Simulation summary

Q: What does PBEsol give for GaAlN2 [P3m1] (+2% biaxial strain in the (0001) plane)?
A: The atomic volume is 11.2 Å^3/atom.

Task: estimate the PBE result for Y2CrMnO6 [P-6m2] (+1.2% biaxial strain parallel to (10-10)).
Answer: calculated VBM–CBM gap 0.00 eV

Task: estimate the PBE result for TaWC2 [R-3m] (-1.5% biaxial strain parallel to (10-10)).
Answer: electronic DOS in a window of about ±0.2 eV centered on the Fermi energy 0.385 states/eV per atom, average electron speed at the Fermi level 7.212 10⁵ m/s, ΔE vs. the undeformed cell 10.17 meV/atom and average of the two in-plane principal stresses (tension taken as positive) -10.10 GPa

Q: What does PBE give for WMoO6 [Amm2] ([010]–[001] shear strain: +1.12%) (remark: doubtful)?
A: The effective mass of electrons is 0.47 m_e.

Q: What does PET-MAD-S 1.6 (machine-learned potential) give for KScO2 [R-3m] (+3% [1-100] uniaxial strain)?
A: The minimum optical phonon frequency ω_min at the Γ point (imaginary modes negative) is 117.2 cm-1.

Q: What does WC give for LaVZn2 [P4/mmm] (at the lattice parameters of LaMnZn2)?
A: The magnetic moment is 0.38 Bohr magnetons per atom.

Q: What does PBEsol give for HfMo3N4 [P-3m1] (-3% biaxial strain parallel to (0001))?
A: The electronic DOS in a window of about ±0.2 eV centered on the Fermi energy is 0.344 states/eV per atom, the ΔE vs. the undeformed cell is 39.53 meV/atom and the average of the two in-plane principal stresses (tension taken as positive) is -21.78 GPa.

Task: estimate the PBEsol result for RuAl2 [I4/mmm] (-0.5% [100] uniaxial strain) (remark: without LO-TO splitting).
Answer: maximum zone-center phonon frequency (no LO-TO splitting) 452 cm-1

Task: estimate the PBEsol result for K2Mg3Ga3 [R3m].
Answer: crystallographic density Dx 3.263 g/cm^3, nearest-neighbor distance averaged over all atoms 3.065 Å, length of lattice vector a 5.064 Å, c 24.77 Å and average distance from the Mg site to its 14 nearest neighbors 3.306 Å

Task: estimate the HSE06@PBE result for SnWO5 [I4mm] (pressure: 1.5 GPa).
Answer: calculated lowest direct band-gap energy E_dir 4.150 eV

Task: estimate the SevenNet-0+D3(BJ) (machine-learned potential) result for Al4TeSeS2 [P3m1].
Answer: atomic volume 24.0 Å^3/atom

Task: estimate the PBEsol result for B2 CoFe [Pm-3m].
Answer: crystallographic density Dx 8.649 g/cm^3, nearest-neighbor distance averaged over all atoms 2.428 Å, length of lattice vector a 2.804 Å and shortest interatomic distance involving Co 2.428 Å
In experiments on CoFe (Pm-3m), the density is 8.2 g/cm³ (wairauite) and a = 2.855 Å (CsCl type (B2)).